Formula	Space group	Functional	Result
rhombohedral GaInSe<sub>2</sub>	R3m	r²SCAN	elastic constant C33 22.95 GPa; elastic constant C44 18.04 GPa; Poisson's ratio (Hill average) 0.271; longitudinal speed of sound in a polycrystal 2.871 km/s; transverse speed of sound in a polycrystal 1.610 km/s; elastic Debye temperature 185.9 K
trigonal Au<sub>2</sub>V<sub>4</sub>CN	P-3m1	GGA-PBEsol	elastic constant C33 363.8 GPa; elastic constant C44 82.93 GPa; Poisson's ratio (Hill average) 0.304; longitudinal speed of sound in a polycrystal 5.715 km/s; transverse speed of sound in a polycrystal 3.034 km/s; elastic Debye temperature 440.7 K
Ti4NiCu3	P4mm	HSE06	elastic constant C33 200.1 GPa; elastic constant C44 95.55 GPa; Poisson's ratio (Hill average) 0.297; longitudinal speed of sound in a polycrystal 6.023 km/s; transverse speed of sound in a polycrystal 3.235 km/s; elastic Debye temperature 446.1 K
rhombohedral CdSiF<sub>6</sub>	R-3	AM05	elastic constant C33 78.12 GPa; elastic constant C44 38.89 GPa; Poisson's ratio (Hill average) 0.144; longitudinal speed of sound in a polycrystal 3.518 km/s; transverse speed of sound in a polycrystal 2.268 km/s; elastic Debye temperature 324.2 K
trigonal Ir<sub>2</sub>LaMgGe<sub>2</sub>	P-3m1	GGA-PBEsol	elastic constant C33 165.9 GPa; elastic constant C44 61.21 GPa; Drude plasma energy (mean over directions) 4.607 eV; Drude plasma energy (in the basal plane) 4.830 eV; Drude plasma energy (along c) 4.125 eV; resistivity times mean free path, ρλ (mean over directions) 12.76 10⁻¹⁶ Ω m²
Rb2CaMgSb2	P-4m2	GGA-PBEsol	elastic constant C33 32.02 GPa; elastic constant C44 8.46 GPa; Poisson's ratio (Hill average) 0.262; longitudinal speed of sound in a polycrystal 3.189 km/s; transverse speed of sound in a polycrystal 1.812 km/s; elastic Debye temperature 181.1 K
tetragonal Li<sub>2</sub>CsSeCl	I4mm	vdW-DF2	elastic constant C33 31.46 GPa; elastic constant C44 10.49 GPa; Poisson's ratio (Hill average) 0.256; longitudinal speed of sound in a polycrystal 3.495 km/s; transverse speed of sound in a polycrystal 2.001 km/s; elastic Debye temperature 220.7 K
rhombohedral SrBaNaO<sub>6</sub>I	R3	r²SCAN	elastic constant C33 99.58 GPa; elastic constant C44 18.52 GPa; Poisson's ratio (Hill average) 0.294; longitudinal speed of sound in a polycrystal 4.301 km/s; transverse speed of sound in a polycrystal 2.325 km/s; elastic Debye temperature 295.4 K